First-principles data

hybrid DFT (HSE06) gives a (001) slab of stannite SnCdAg2S4 (a half layer of Ag termination above 2 S, from the bulk band edges) an electron affinity of 4.47 eV.
r²SCAN with HSE06 band edges predicts that Cl at the S position in ScAgS2 in P-3m1, no. 164 (remark: further charges may be stable) has a trap level Et − Ev (+/0) of 1.92 eV and a trap depth Ec − Et (+/0) of 0.01 eV.
r²SCAN+rVV10 predicts that a random substitutional alloy of Mo0.95Pt0.05S2 in R3m, no. 160 has a formation energy of -0.91 eV/atom.
DFT (r2SCAN) predicts that the (001) surface of AgVOF4 in P21/c (ending in F over O) has an outward displacement of the outermost F atoms relative to the slab centre of -0.11 angstrom.
r²SCAN with HSE06 band edges predicts that Si at the Al position in AlAsO4 in P3_121, no. 152 has an unpaired electron number in the q = +1 state of 0.00, an unpaired electron number in the q = 0 state of 1 and an unpaired electron number in the q = -1 state of 0.00.
r²SCAN+U+rVV10 predicts that a (10-10) slab of VRbBr3 in P6_3cm, no. 185 (a half layer of Br termination above RbVBr) has a site-projected magnetic moment of the outermost V atoms of 2.52 μ_B.
r²SCAN with HSE06 band edges gives Na on Ca's site in Li4Ca(BO3)2 in Pnnm (in the growth that favours it most) (remark: further charges may be stable) a ΔEf(q = 0) with the Fermi energy at the VBM of 1.08 eV and a ΔEf(q = -1) with the Fermi energy at the VBM of 2.86 eV.
DFT (r2SCAN) predicts that a pair made of La at the Al position and C at the Al position in corundum (Al2O3) (remark: C_Al–La_Al(-4) has rearranged away from the named sites; the host may rearrange around C_Al–La_Al(-4); C_Al–La_Al(-4) may not be converged; C_Al–La_Al(-5) can rearrange into a lower defect; C_Al–La_Al(-5) has rearranged away from the named sites; the host may rearrange around C_Al–La_Al(-5); C_Al–La_Al(-5) may not be converged) has a trap level Et − Ev (4-/5-) of 6.06 eV.